Within DFT-r2SCAN, GaCo₆La₁₂ (Im3̄) is found to have a quadrupole coupling size (Co) of 32.1 MHz, a highest NQR line (Co) of 6.88 MHz, a field gradient Vzz (Ga) of -0.06 ×10²¹ V/m², a field gradient's asymmetry (Ga) of 0.02, a quadrupole coupling size (Ga) of 0.262 MHz and a highest NQR line (Ga) of 0.131 MHz.

BiLa₄Te₂S (P2/m) was studied in r2SCAN+rVV10, where its nearest neighbours (La–S) equals 3.00 Å, its nearest neighbours (La–Bi) equals 3.19 Å and its nearest neighbours (La–Te) equals 3.19 Å.

Within DFT-r2SCAN, CdHg₄F₁₀ (I4/m) is found to have a volume of 14.0 Å³/atom.

Bi₂AcRb₃S₆ (C2/m) was studied in r2SCAN+rVV10, where its nearest neighbours (Bi–S) equals 2.86 Å, its nearest neighbours (Ac–S) equals 2.98 Å and its nearest neighbours (Rb–S) equals 3.27 Å.

Within DFT-r2SCAN, MgCo3Al2 (P4/mmm) is found to have a permittivity at 633 nm (ε1) of -0.44 and a permittivity at 633 nm (ε2) of 19.

Within DFT-r2SCAN, AgGa2VO6 (C2/c) is found to have an electron density of states mass of 3.4 m_e, an effective density of conduction states at 300 K of 1.6e+20 per cm³, a distance to the next conduction band of 0.05 eV, a hole mass of 11 m_e, a hole density of states mass of 14 m_e and an effective density of valence states at 300 K of 1.4e+21 per cm³.

RhZr₃Se (Cmcm) was studied in DFT-r2SCAN, where its permittivity at 633 nm (ε1) equals -0.83 and its permittivity at 633 nm (ε2) equals 18.

Within DFT-r2SCAN, Ti₄Zr₃As₄ (Immm) is found to have a reflectance (450 nm) of 46 %, a reflectance (550 nm) of 49 %, a reflectance (633 nm) of 51 % and a reflectance (650 nm) of 52 %.